formula, symmetry, system, theory, remark, result
GeAs2, Pbam, "sheet, 2 layers", rVV10, -, hole effective mass mh* harmonically averaged over directions 0.438 m_e
AgInP2Se6, P-31c, -, r2SCAN+D3(BJ), -, calculated energy gap 0.96 eV
ScNbO4, C2/m, "(110) surface, 11.1 Å film", r²SCAN, -, EA 3.38 eV
Ta2WGe6, C222, -, HSEsol, -, density of states within about 0.4 eV of the Fermi energy 0.236 states/eV per atom
Co3AgCu2, Pm, -, r²SCAN, -, K0 159 GPa
Au4Cu, I4/mmm, "substitutional In impurity at the Au site (next to 8 Au and 4 Cu), substituted fraction x = 1/20", r²SCAN, -, lattice parameter along the a axis 2.896 Å; c lattice constant 19.66 Å; avg. dopant–NN distance (12 neighbors) 2.858 Å; change in average atomic volume 0.909 %
ordered In0.75Al0.25P0.75As0.25, Pmm2, "neutral Al vacancy, 32-atom simulation cell", r2SCAN+D4, "doubtful: the moment doesn't fit the electron count, so bands are partly filled on this k-mesh", net μ_spin per cell 1.888 μ_B; max. atomic spin moment ms 0.368 μ_B
CsRbRuCl4Br2, I-4m2, -, rMS-RPBEl, -, atomic volume 37.6 Å³ per atom
Sc2Cu2Bi, P4/mbm, "(101) surface, 10.0 Å film", r2SCAN+SOC, -, density of states within about 0.2 eV of the Fermi energy 0.575 states/eV per atom
ordered Rb0.2Na0.8I, C2/m, -, GGA-PBEsol, -, calculated energy gap 3.52 eV
Y5Ru4Ni, P4/mmm, "(110)-oriented surface, t_film = 7.1 Å", r²SCAN, -, density of states within about 0.2 eV of the Fermi energy 1.034 states/eV per atom
In6AlP6Sb, R3m, "neutral Sb-on-P antisite defect (site 6 of 6), 42 atoms per supercell, pure elements as reference", r2SCAN+D3(BJ)-ATM, doubtful: it includes the strain energy of another functional's geometry, ΔEf 0.59 eV
CsKO, C2/m, "(001)-oriented surface, t_film = 20.3 Å", PBEsol+D3(BJ), doubtful: it includes the strain energy of another functional's geometry, γ_surf 0.34 J m-2
Ba2Zr3O8, C2/m, -, HSE, -, calculated energy gap 5.46 eV
silver hydrogen phosphate, P3_112, "substitutional Cd impurity at the Ag site (5-fold site), substituted fraction x = 1/6", r²SCAN, -, lattice parameter along the a axis 6.344 Å; c lattice constant 8.345 Å; avg. dopant–NN distance (2 neighbors) 2.289 Å; change in average atomic volume 1.488 %
FeCo3B4, Pm, "neutral Co vacancy (site 2 of 3), 32 atoms per supercell, pure elements as reference", PET-OMat-S (machine-learned potential), -, ΔEf 1.63 eV
BaCoNiP2, I-4m2, "(100) surface, 5.7 Å film", HSE, -, density of states within about 0.2 eV of the Fermi energy 0.205 states/eV per atom
MgPSe3, R-3, "sheet, 3 layers", r2SCAN+rVV10, -, EA 3.79 eV
W5S7Se3, Cm, "sheet, 1 layer", HSE06+D3(BJ), -, electron effective mass 0.28 m_e
Ti3WAl2, P4/mmm, "neutral Ti-on-W antisite defect, 24-atom simulation cell", GGA-PBEsol, -, density of states within about 0.4 eV of the Fermi energy 0.821 states/eV per atom
HfGa3, Fmmm, -, HSE, -, calculated energy gap 0.00 eV
HfWTi2O8, -, "thin film exposing the (100) face, t_film ≈ 10 Å, surface ∥ parent {100}_tet, Se replacing the outermost O", r²SCAN, -, calculated energy gap 0.00 eV
Ag2SnTiS4, Pmn2_1, "(110)-oriented surface, t_film = 10.5 Å", r²SCAN, -, EA 4.11 eV
Sc5Ti3N8, R-3m, "In substituting for Sc (site 1 of 3), 20% In", GGA-PBEsol, -, density of states within about 0.4 eV of the Fermi energy 0.267 states/eV per atom